We ran r²SCAN+rVV10 on ThSbTe (P4/nmm) and found that its volume is 29.8 Å³ per atom.
We ran r²SCAN with the coupling to phonons on Zr6C2N (No. 12) (spin-orbit: if heavy) and found that its Sommerfeld coefficient γ in r2SCAN, with any correction for spin-orbit coupling is 25.90 mJ/(mol K²).
When LuCu3S3 (No. 148) is calculated with DFT (r2SCAN), the electronic permittivity is 8.67, the lowest optical vibration at Γ is 75 cm⁻¹ and the highest vibration at Γ, with the longitudinal shift is 332 cm⁻¹.
We ran r²SCAN+D4 on ScSbTe3 (No. 62) and found that its volume is 32.7 Å³ per atom.
When a (01-18)-oriented Hf3Ti2Al3 surface (No. 166) is calculated with DFT (r2SCAN), the work function is 4.30 eV.
When SrY2S4 (No. 62) is calculated with hybrid DFT (HSE06), the computed band gap is 2.71 eV. Experiment gives it a band gap of 3.1 eV (orthorhombic).
When Zn2GeSiP4 (No. 82) is calculated with hybrid DFT (HSE06), the computed least direct gap is 2.07 eV.
We ran DFT (r2SCAN) on Zn2GaO2N (No. 36) and found that its formation energy is -1.29 eV per atom.
We ran rev-vdW-DF2 on Sb2OSe2 (P4/nmm) and found that its density is 6.17 g/cm³, its energy above competing phases is 65 meV/atom and its states at Fermi level is 0.01 per eV per atom.
When NiMnFeO4 (No. 74) is calculated with DFT (r2SCAN), the density is 5.43 g/cm³, the energy above competing phases is -7 meV/atom, the cohesive energy is 5.13 eV/atom and the states at Fermi level is 0.13 per eV per atom.
When the (001) surface of SrIrAs2 (Cmcm) is calculated with DFT (r2SCAN), the work function is 3.71 eV.
We ran DFT (r2SCAN) on Mn3SiN (I4/mcm) and found that its formation energy is -0.41 eV per atom.